{"formula": "Ru3WO8", "sg": "C2/m, No. 12", "case": "-4.5% (010) biaxial strain, out-of-plane dimension fixed", "xc": "PBEsol", "remark": "doubtful: the cells may differ in a second way, such as a distortion that only some of them made, so their differences needn't come from the stated change", "density of states within about 0.4 eV of the Fermi level [states/eV per atom]": 0.547, "energy relative to the unstrained cell [meV/atom]": 88.40, "mean in-plane stress, positive in tension [GPa]": -28.76}
{"formula": "ReVSe4", "sg": "P-6m2, No. 187", "case": "at p = 1.5 GPa", "xc": "rev-vdW-DF2", "net moment [μB per atom]": 0.06}